Simulation summary

With TASK, we obtain for interstitial H near the interface of HfO2 on GaN(0001) (1.1 Å into the amorphous HfO2 from interface 1, the Ga face, (0001), of GaN against HfO2, bonded to 1 O at charge +1, bonded to 1 Ga + 1 Hf at charge -1) (remark: one site in one model; the H stays a proton, with its electrons on the stack's own atoms; its depth differs with its charge; the same calculation in HSE06 missed its lab check) an effective correlation energy U (charge 0) of -4.26 eV.
Calculations on the H interstitial near the interface between HfO2/SiO2 and Si0.75Ge0.25(001) strained to Si (1.3 Å into the amorphous SiO2 from interface 1, the upper (001) face of Si0.75Ge0.25 against SiO2, bonded to 1 Si at charge +1, bonded to 1 Si at charge -1) with TASK (remark: one site in one model; its rebonding leaves an atom further out short of a bond; not converged with the cell's size; the same calculation in HSE06 missed its lab check) yield an effective correlation energy U (charge 0) of -0.40 eV.
With r2SCAN meta-GGA, we obtain for an Al vacancy near the interface of Al0.5Ga0.5N strained in-plane to the GaN(0001) lattice (4.1 Å into the Al0.5Ga0.5N from interface 1, the Ga face, (0001), of GaN against Al0.5Ga0.5N, at a site bonded to 4 N) (remark: one site in one model; the defect moves or rebonds away from this site; not converged with the cell's size; a broken-symmetry spin state; the same calculation in HSE06 missed its lab check) an effective correlation energy U (charge +2) of -0.68 eV.
Calculations on a silicon vacancy close to the Si(001)/Al2O3 interface (4.6 Å into the Si from interface 1, the upper (001) face of Si against Al2O3, at a site bonded to 4 Si) with HSE06 hybrid DFT (remark: one site in one model; a nearby site is lower; a lower state of another sort isn't counted; includes a wider rearrangement of the stack; not converged with the cell's size; this method missed its lab check) yield an effective correlation energy U (charge +1) of 0.07 eV and an effective correlation energy U (charge 0) of 1.23 eV.
With r2SCAN meta-GGA, we obtain for O interstitial near the amorphous HfO2/amorphous InGaZn4O7 interface (0.3 Å into the amorphous HfO2 from interface 2, bonded to 1 O at charge +2, bonded to 1 Hf + 1 In + 1 Zn at charge -2) (remark: one site in one model; includes a wider rearrangement of the stack; the defect moves or rebonds away from this site; not converged with the cell's size; its depth differs with its charge; the same calculation in HSE06 missed its lab check) an effective correlation energy U (charge 0) of 0.45 eV.
With TASK, we obtain for interstitial H near the interface of Si3N4 on Si(111) (0.6 Å into the amorphous Si3N4 from interface 1, bonded to 1 N at charge +1, bonded to 1 Si at charge -1) (remark: one site in one model; its rebonding leaves an atom further out short of a bond; its depth differs with its charge; the same calculation in HSE06 missed its lab check) an effective correlation energy U (charge 0) of -3.35 eV.
With HISS, we obtain for Hf on Si's site near the interface of HfO2 on Si(001) (1.3 Å into the Si from interface 2, the lower (001) face of Si against HfO2, at a site bonded to 4 Si) (remark: one site in one model; includes a wider rearrangement of the stack; its depth differs with its charge) an effective correlation energy U (charge 0) of 1.24 eV.
Calculations on a Si vacancy near the interface of nitridated SiO2 with the polar faces of 4H-SiC (3.2 Å into the 4H-SiC from interface 1, the Si face, (0001), of 4H-SiC against nitrided SiO2, at a site bonded to 4 C) with TASK (remark: one site in one model; the same calculation in HSE06 missed its lab check) yield an effective correlation energy U (charge -2) of 0.75 eV and an effective correlation energy U (charge -3) of 0.52 eV.
With HSE06 hybrid DFT, we obtain for Hf on Si's site near the interface of monoclinic HfO2(001) on amorphous SiO2 (1.6 Å into the amorphous SiO2 from interface 2, at a site bonded to 4 O) (remark: one site in one model; includes a wider rearrangement of the stack; its depth differs with its charge; this method missed its lab check) an effective correlation energy U (charge 0) of 5.98 eV.
With HSE06 hybrid DFT, we obtain for nitrogen vacancy near the Si3N4/GaN(1-100) interface (0.5 Å into the GaN from interface 2, at a site bonded to 3 Ga + 1 Si) (remark: one site in one model; includes a wider rearrangement of the stack; involves a charge at which the stack's own anions bond to each other; not converged with the cell's size; this method missed its lab check) an effective correlation energy U (charge +2) of -0.73 eV.
With HISS, we obtain for a V_As defect in the vicinity of the interface between Al2O3 and the Ga-terminated (001) surface of GaAs (7.6 Å into the GaAs from interface 1, the upper cation-terminated (001) face of GaAs against Al2O3, at a site bonded to 4 Ga) (remark: one site in one model; the same calculation in HSE06 missed its lab check) an effective correlation energy U (charge +2) of -0.25 eV, an effective correlation energy U (charge +1) of 1.04 eV and an effective correlation energy U (charge 0) of -0.06 eV.
With r2SCAN meta-GGA, we obtain for O interstitial near the amorphous HfO2/amorphous In2O3 interface (0.3 Å into the amorphous HfO2 from interface 2, bonded to 1 Hf + 2 O at charge +2, bonded to 3 Hf at charge -2) (remark: one site in one model; includes a wider rearrangement of the stack; not converged with the cell's size; its depth differs with its charge; the same calculation in HSE06 missed its lab check) an effective correlation energy U (charge -1) of -0.34 eV.
With r2SCAN meta-GGA, we obtain for a Ge vacancy near the interface of HfO2 on Ge(001) (1.8 Å into the Ge from interface 1, the upper (001) face of Ge against HfO2, at a site bonded to 4 Ge) (remark: one site in one model; includes a wider rearrangement of the stack; not converged with the cell's size; the same calculation in HSE06 missed its lab check) an effective correlation energy U (charge 0) of -1.98 eV, an effective correlation energy U (charge -1) of 1.07 eV, an effective correlation energy U (charge -2) of 1.10 eV and an effective correlation energy U (charge -3) of -0.74 eV.
Calculations on missing O atom near the interface of amorphous La2O3 with amorphous HfO2 (4.3 Å into the amorphous HfO2 from interface 1, at a site bonded to 3 Hf) with r2SCAN meta-GGA (remark: one site in one model; a nearby site is lower; a lower state of another sort isn't counted; includes a wider rearrangement of the stack; a lower structure may be missing; the same calculation in HSE06 missed its lab check) yield an effective correlation energy U (charge +1) of 0.75 eV.
With HSE06 hybrid DFT, we obtain for interstitial H near the pseudomorphic Al0.25Ga0.75As/GaAs(001) interface (0.1 Å into the GaAs from interface 1, bonded to 1 As + 1 Ga at charge +1, bonded to 1 Ga at charge -1) (remark: one site in one model; this method missed its lab check) an effective correlation energy U (charge 0) of -0.84 eV.
Calculations on interstitial H near the interface of SiO2 on relaxed Si0.25Ge0.75(001) (1.2 Å into the amorphous SiO2 from interface 2, bonded to 1 Ge at charge +1, bonded to 1 Si at charge -1) with r2SCAN meta-GGA (remark: one site in one model; its rebonding leaves an atom further out short of a bond; its depth differs with its charge; the same calculation in HSE06 missed its lab check) yield an effective correlation energy U (charge 0) of -0.05 eV.
Calculations on N replacing O near the interface of a SiO2 overlayer on Si3N4 (1.4 Å into the amorphous SiO2 from interface 2, at a site bonded to 2 Si) with r2SCAN meta-GGA (remark: one site in one model; the same calculation in HSE06 missed its lab check) yield an effective correlation energy U (charge 0) of 1.26 eV.
Calculations on interstitial H near the SiO2/Si(111) interface (0.8 Å into the Si from interface 1, bonded to 2 Si at charge +1, bonded to 1 Si at charge -1) with TASK (remark: one site in one model; its depth differs with its charge; the same calculation in HSE06 missed its lab check) yield an effective correlation energy U (charge 0) of -0.12 eV.
With TASK, we obtain for a Mo vacancy near the amorphous SiO2/monolayer MoS2 interface (3.1 Å into the monolayer MoS2 from interface 1, at a site bonded to 6 S) (remark: one site in one model; includes a wider rearrangement of the stack; the carrier is trapped on other atoms nearby; a broken-symmetry spin state; the same calculation in HSE06 missed its lab check) an effective correlation energy U (charge 0) of 1.43 eV and an effective correlation energy U (charge -1) of 0.19 eV.
With HISS, we obtain for Zn substituting for Al near the a-Al2O3/a-In3GaZn2O8 interface (0.3 Å into the amorphous Al2O3 from interface 1, at a site bonded to 4 O) (remark: one site in one model; involves a charge at which the stack's own anions bond to each other; the same calculation in HSE06 missed its lab check) an effective correlation energy U (charge 0) of 0.58 eV.
With r2SCAN meta-GGA, we obtain for O interstitial near the amorphous Al2O3/amorphous InGaZnO4 interface (3.0 Å into the amorphous InGaZnO4 from interface 2, bonded to 1 In + 1 O + 1 Zn at charge 0, bonded to 1 Al + 2 In + 1 Zn at charge -2) (remark: one site in one model; includes a wider rearrangement of the stack; not converged with the cell's size; its depth differs with its charge; the same calculation in HSE06 missed its lab check) an effective correlation energy U (charge -1) of -0.24 eV.
Calculations on N substituting for O near the a-HfO2/a-In3GaZn2O8 interface (2.6 Å into the amorphous In3GaZn2O8 from interface 1, at a site bonded to 3 In + 1 Zn) with TASK (remark: one site in one model; includes a wider rearrangement of the stack; not converged with the cell's size; its depth differs with its charge; the same calculation in HSE06 missed its lab check) yield an effective correlation energy U (charge +4) of 0.37 eV, an effective correlation energy U (charge +3) of 0.02 eV and an effective correlation energy U (charge +2) of -0.30 eV.
Calculations on O interstitial near the amorphous ZrO2/amorphous Al2O3 interface (0.9 Å into the amorphous Al2O3 from interface 1, bonded to 2 Al + 1 Zr at charge +2, bonded to 3 Al at charge -2) with HSE06 hybrid DFT (remark: one site in one model; the defect moves or rebonds away from this site; not converged with the cell's size; this method missed its lab check) yield an effective correlation energy U (charge +1) of -0.48 eV.
Calculations on O interstitial near the amorphous Al2O3/amorphous InGaZn4O7 interface (0.1 Å into the amorphous Al2O3 from interface 1, bonded to 2 O at charge +2, bonded to 2 Al + 3 Zn at charge -2) with TASK (remark: one site in one model; the defect moves or rebonds away from this site; not converged with the cell's size; its depth differs with its charge; the same calculation in HSE06 missed its lab check) yield an effective correlation energy U (charge 0) of -0.03 eV.
With HSE06 hybrid DFT, we obtain for O interstitial near the amorphous HfO2/amorphous Al2O3 interface (5.5 Å into the amorphous Al2O3 from interface 1, bonded to 1 Al + 1 O at charge +1, bonded to 3 Al at charge -2) (remark: one site in one model; this method missed its lab check) an effective correlation energy U (charge 0) of 0.71 eV.
Calculations on H interstitial near the amorphous La2O3/amorphous SiO2 interface (4.0 Å into the amorphous La2O3 from interface 1, bonded to 1 O at charge +2, bonded to 2 La at charge -1) with HISS (remark: one site in one model; the H stays a proton, with its electrons on the stack's own atoms; not converged with the cell's size; a charge may be bound only by the small cell; its depth differs with its charge; the same calculation in HSE06 missed its lab check) yield an effective correlation energy U (charge +1) of 3.54 eV.
Calculations on an O vacancy near the interface of amorphous ZrO2 on amorphous SiO2 (3.0 Å into the amorphous ZrO2 from interface 2, at a site bonded to 4 Zr) with r2SCAN meta-GGA (remark: one site in one model; a lower structure may be missing; the same calculation in HSE06 missed its lab check) yield an effective correlation energy U (charge +1) of -0.70 eV.
With HSE06 hybrid DFT, we obtain for Cu substituting for Ga near the a-Al2O3/a-InGa3Zn2O8 interface (0.4 Å into the amorphous InGa3Zn2O8 from interface 1, at a site bonded to 4 O) (remark: one site in one model; not converged with the cell's size) an effective correlation energy U (charge -1) of 1.46 eV.
Calculations on a near-interface O interstitial at Al2O3 on GaN(0001) (5.1 Å into the amorphous Al2O3 from interface 2, the N face, (000-1), of GaN against Al2O3, bonded to 2 Al + 1 O at charge 0, bonded to 3 Al at charge -2) with HISS (remark: one site in one model; the defect moves or rebonds away from this site; its depth differs with its charge; the same calculation in HSE06 missed its lab check) yield an effective correlation energy U (charge -1) of -0.61 eV.
Calculations on a near-interface O interstitial at Al2O3 on Al0.25Ga0.75N(0001) (3.8 Å into the amorphous Al2O3 from interface 1, the Ga face, (0001), of Al0.25Ga0.75N against Al2O3, bonded to 2 Al + 1 O at charge 0, bonded to 3 Al at charge -2) with HISS (remark: one site in one model; the same calculation in HSE06 missed its lab check) yield an effective correlation energy U (charge -1) of -0.61 eV.
With HSE06 hybrid DFT, we obtain for interstitial O in amorphous In-Zn oxide (In:Zn = 1:2) (at a site where it rests at charge 0 as a peroxide ion, with O bonded to Zn at 1.97 Å, Zn at 2.08 Å, and O bonded to In at 2.13 Å, In at 2.23 Å, Zn at 2.42 Å) (remark: a learned potential made the glass; not checked against measurements, and a related check on crystals missed; a single hole may be bound too weakly; one site in one model; includes a lasting rearrangement of the glass) an effective correlation energy U of -0.73 eV.
Calculations on the H interstitial near the amorphous Al2O3/bixbyite In2O3(001) interface (7.3 Å into the bixbyite In2O3 from interface 1, bonded to 1 O at charge +1, bonded to 2 In at charge -1) with HSE06 hybrid DFT (remark: one site in one model; its depth differs with its charge; this method missed its lab check) yield an effective correlation energy U (charge 0) of -3.06 eV.